Simulation summary

## amorphous Si3N4 with 4.3 NH2 and 4.3 NH per nm², reaction [C5H7O2]* + MoO2Br2 → Br* + [C5H7O2]MoO2Br at a full inhibitor layer of acetylacetone (enol) (bound by Hacac + NH2* → C5H7O2* + NH3; 3.4 per nm²), 1.16 nm² cell
r2SCAN+rVV10 results
remark: not checked against measurements; its edge-sharing tetrahedra may be unusually reactive; one patch of a glass that a learned potential made; the slab has a lower form
reaction energy (from the separated reactants to the adsorbed products): -0.74 eV
reaction energy (from the separated reactants to the separated products): 0.13 eV

## reaction cyclo[CH(SiCl3)CHCHCHCH]* → cyclo[CH(SiCl2)CHCHCHCH]* + Cl* on Ni/Si-terminated NiSi(010) (axes b < a < c)
optB88-vdW//rev-vdW-DF2 results
remark: not checked against measurements
reaction energy (each species adsorbed separately): -0.92 eV

## surface reaction Al(CH₃CH(CH₂)CH₃)F₂(ads) → Al(CH₃CH(CH₂)CH₃)F(ads) + F(ads) on aluminum-terminated Al₃Ta(110)
RPBE//rev-vdW-DF2 results
remark: this method puts whole depositions too far uphill
reaction energy (each species adsorbed separately): 0.66 eV

## methylated a-SiO₂ (SiOCH model) with 2.8 Si-CH₃ and 1.4 OH per nm², reaction OH* + nPrCOOH → C4H7O2* + H2O (nPrCOOH = butanoic acid), 1.45 nm² cell
rev-vdW-DF2//r2SCAN+rVV10 results
remark: not checked against measurements; one patch of a glass that a learned potential made; the slab may have a lower form
reaction energy (from the separated reactants to the adsorbed products): -0.37 eV
reaction energy (from the separated reactants to the separated products): 0.00 eV
desorption energy of the gaseous product: 0.37 eV

## hydroxylated MgO(111) with 13.1 bridging OH per nm², reaction OH* + MeSO3H → O3SMe* + H2O (surface group's replacement), 0.91 nm² cell
HSE06-D3(BJ)//r2SCAN+rVV10 results
remark: not checked against measurements
reaction energy (from the separated reactants to the separated products): -1.40 eV
reaction energy (from the separated reactants to the adsorbed products, before desorption): -1.94 eV
desorption energy of the gaseous product: 0.54 eV

## CH₃C(O)CHC(CH₂)O(a) → CH₂C(O)CHC(CH₂)O(a) + H(a) on the Ru(10-11) facet
RPBE//rev-vdW-DF2 results
remark: not checked against measurements
reaction energy (each species adsorbed separately): -0.29 eV

## dissociation of Mo(N(CH₃)₂)(NH₂)* into Mo(NH₂)* and N(CH₃)₂* on Mo/N-terminated β-Mo₂N(001)
rev-vdW-DF2 results
remark: this method puts whole depositions too far uphill
reaction energy (each species adsorbed separately): 0.99 eV

## pristine Pt(111), reaction SiMe3(NMe2) → C5H14NSi* + H* (by C-H scission; SiMe3(NMe2) = (dimethylamino)trimethylsilane), 1.07 nm² cell
optB88-vdW//r2SCAN+rVV10 results
remark: not checked against measurements; its electronic state is in doubt
reaction energy (from the separated reactants to the adsorbed products): -1.45 eV

## otherwise H-covered 2×1 Si(001) under an in-plane strain of −1.5%, reaction Cl* + H* → HCl(g) (recombinative desorption) with one atom from each of two neighbouring top atoms that aren't dimerised (SiH-Cl and SiH-H), 2.29 nm² cell
ωB97M-V//r2SCAN+rVV10 with a CCSD(T) cluster correction results
remark: not checked against measurements
reaction energy (to the separated products): 0.89 eV
reaction energy (to the adsorbed products, before desorption): 0.75 eV
desorption energy of the gaseous product: 0.14 eV

## otherwise clean silicon (001)-(2×1) surface whose top atomic layer is germanium, reaction C(CH3)3* → H* + CH2C(CH3)2(g) (β-hydride elimination; the group's β H atom goes to a surface Ge atom that is two bonds from its site) at the two atoms of one dimer (Ge-C(CH3)3 and Ge-H), 2.36 nm² cell
r2SCAN+rVV10 results
remark: not checked against measurements; a state with two lone dangling bonds may have a lower, spin-polarized form; its electronic state is in doubt
reaction energy (to the separated products): 1.85 eV
desorption energy of the gaseous product: 1.02 eV

## decomposition of CH₃NH₂* to CH₂NH₂* and H* on the Sc/Si-terminated (010) surface of ScSi indexed with c < a < b
optB88-vdW//rev-vdW-DF2 results
remark: not checked against measurements; the program warned about an electronic state
reaction energy (each species adsorbed separately): 0.00 eV

## reaction Ti(N(CH3)2)Cl* → Ti(N(CH3)2)* + Cl* on Al-terminated Al3Ti(110)
r2SCAN+rVV10//rev-vdW-DF2 results
remark: this method puts whole depositions too far uphill; may include the slab's own magnetism; the program warned about an electronic state
reaction energy (each species adsorbed separately): 0.92 eV

## hydrogenated amorphous silicon carbonitride (SiCN:H) with 21% H (modelled as Si46N32C26H28), reaction Si-C + H2O → Si-OH + H-C of one molecule with one Si-C bond, at one 1.92 Å bond picked for a low transition state, with the attacked Si bonded to 2 N and 2 C, and the leaving C to 1 H and 3 Si at angles of 84°, 111° and 113° to the bond
rev-vdW-DF2 on r2SCAN+rVV10 geometries results
remark: the same calculation in r2SCAN+rVV10 missed its lab check on reaction energies; the glass is a bond-switching model; this glass's gap and easiest reactions may be those of defects; counted from a lower form of the glass
reaction energy (from the free gas and the empty glass, negative if favourable): -1.41 eV

## the reaction MoO2Cl2* + Si* → MoO2Cl* + SiCl* on Mo/Si-terminated tetragonal MoSi2(110)
optB88-vdW//rev-vdW-DF2 results
remark: this method puts whole depositions too far uphill
reaction energy (each species adsorbed separately): 0.53 eV

## TaNBr₂* + H* → TaNBr* + HBr* on the N-terminated ε-TaN(10-11) surface
r2SCAN+rVV10//rev-vdW-DF2 results
remark: this method puts whole depositions too far uphill
reaction energy (each species adsorbed separately): 2.81 eV

## bare W(110), reaction Zr(NMe2)4 → Zr(NMe2)3* + NMe2* (Zr(NMe2)4 = tetrakis(dimethylamido)zirconium) at a full inhibitor layer of acetic acid (bound by AcOH → C2H3O2* + ½ H2; 7.4 per nm²), less one molecule per cell,, 1.48 nm² cell
r2SCAN+rVV10 results
remark: not checked against measurements; the inhibitors move aside, over an unknown barrier
reaction energy (from the separated reactants to the adsorbed products): 0.97 eV

## amorphous HfO2 with 6.7 OH per nm², reaction O-[C3H9Si]* + Hf(OtBu)4 → O-Hf(OtBu)3* + [C3H9Si]OtBu (Hf(OtBu)4 = tetrakis(tert-butoxo)hafnium) at a full inhibitor layer of (dimethylamino)trimethylsilane (bound by SiMe3(NMe2) + H* → SiC3H9* + C2H7N; 2.5 per nm²), less one molecule per cell,, 1.19 nm² cell
r2SCAN+rVV10 results
remark: not checked against measurements; one patch of a glass that a learned potential made
reaction energy (from the separated reactants to the adsorbed products): -0.73 eV

## elementary step CH₂C* → CH₂* + C* on HfN(100) with mixed Hf/N termination
optB88-vdW//rev-vdW-DF2 results
remark: not checked against measurements; the program warned about an electronic state
reaction energy (each species adsorbed separately): 0.65 eV

## pristine Cu(111), reaction BuCHCH2 → C6H11* + H* (by C-H scission; BuCHCH2 = 1-hexene), 0.88 nm² cell
r2SCAN+rVV10 results
remark: not checked against measurements
reaction energy (from the separated reactants to the adsorbed products, with the surface annealed): -0.73 eV

## OH-terminated amorphous TiO₂ (4.1 OH nm⁻²), reaction O-H* + Ru(tmm)(CO)3 → O-Ru(CO)3(tmm·H)* (Ru(tmm)(CO)3 = tricarbonyl(trimethylenemethane)ruthenium) at a full inhibitor layer of butylphosphonic acid (bound by BuPO3H2 + OH* → PC4H10O3* + H2O; 3.4 per nm²), less one molecule per cell,, 1.46 nm² cell
r2SCAN+rVV10 results
remark: not checked against measurements; one patch of a glass that a learned potential made; the reference layer relaxed to a lower form
reaction energy (from the separated reactants to the adsorbed products): 1.19 eV

## the reaction SiHF2* → SiF2* + H* on Co/Si-terminated CoSi2(110)
RPBE//rev-vdW-DF2 results
remark: not checked against measurements
reaction energy (each species adsorbed separately): 0.10 eV

## clean (001) surface of C54-TiSi₂, reaction MoOF4 → MoOF3* + F*, 1.57 nm² cell
RPBE//r2SCAN+rVV10 results
remark: not checked against measurements; its electronic state is in doubt; other bonds change too; the slab has a lower form
reaction energy (from the separated reactants to the adsorbed products): -4.00 eV

## amorphous SiO2 with one OH group to six Si (modelled as Si36O75H6), reaction Si-O + HF → Si-F + H-O of one molecule with one Si-O bond, at one 1.62 Å bond picked as typical, with the attacked Si bonded to 4 O, and the leaving O to 2 Si at an angle of 131° to the bond
r2SCAN on r2SCAN+rVV10 geometries results
remark: the same calculation in r2SCAN+rVV10 missed its lab check on reaction energies; the glass is a bond-switching model; the attacked bond doesn't fully break
reaction energy (from the free gas and the empty glass, negative if favourable): 0.30 eV

## surface reaction CH₂NH₂* → CHNH₂* + H* on the Ni-terminated δ-Ni₂Si(100) surface (axes b < a < c)
r2SCAN+rVV10//rev-vdW-DF2 results
remark: not checked against measurements
reaction energy (each species adsorbed separately): 0.34 eV

## CH₂CHCHCH(a) → CH₂CHCHC(a) + H(a) on the Rh(111) facet
r2SCAN+rVV10//rev-vdW-DF2 results
remark: not checked against measurements; the slab's lower magnetic state isn't used
reaction energy (each species adsorbed separately): -0.27 eV

## AlN(0001) with 0.75 ML NH₂ + 0.25 ML NH₃ on the surface Al atoms, reaction N-H* + HfI4 → N-HfI3* + HI, 1.00 nm² cell
optB88-vdW//r2SCAN+rVV10 results
remark: not checked against measurements; the polar slab has an unscreened field
reaction energy (from the separated reactants to the separated products): -0.99 eV

## dissociation of adsorbed SiH₄ into adsorbed SiH₃ and H on Cl-precovered Mo(110) (5.3 Cl atoms per nm²), 1.12 nm² cell
RPBE//rev-vdW-DF2 results
remark: not checked against measurements; the layer rearranges into a higher form than its reference, and a lower one may exist; it may split as it lands
reaction energy (each species adsorbed separately): -0.53 eV

## glassy Si₄O₅N₂, reaction Si-O + H2O → Si-OH + H-O of one molecule with one Si-O bond, mean over 3 typical bonds
r2SCAN on r2SCAN+rVV10 geometries results
remark: the same calculation in r2SCAN+rVV10 missed its lab check on reaction energies; a learned potential made the glass; at some sites the attacked bond doesn't fully break
reaction energy (from the free gas and the empty glass, negative if favourable): 1.13 eV

## decomposition of chemisorbed or physisorbed CH₂CH to surface-bound C₂H₂ and H on Co/Si-terminated CoSi(100)
RPBE//rev-vdW-DF2 results
remark: not checked against measurements
reaction energy (each species adsorbed separately): 0.97 eV

## Cu₂O(100) slab with 5.6 bridge-bonded OH per nm² (native Cu oxide model), reaction Hf(NO3)4 → Hf(NO3)3* + NO3*, 1.43 nm² cell
r2SCAN+rVV10 results
remark: not checked against measurements
reaction energy (from the separated reactants to the adsorbed products, with the surface annealed): -1.82 eV

## Al–Me-amd bond scission in Al(Me-amd)I2* to AlI₂* + Me-amd* on the Al/Ir-terminated IrAl(110) slab, Me-amd: N,N'-dimethylacetamidinate
RPBE//rev-vdW-DF2 results
remark: this method puts whole depositions too far uphill; an adsorbate has partly split
reaction energy (each species adsorbed separately): -0.04 eV

## H₂* ⟶ 2 H* on Mo₃Si(110) with Si termination
r2SCAN+rVV10//rev-vdW-DF2 results
remark: not checked against measurements
reaction energy (each species adsorbed separately): 0.16 eV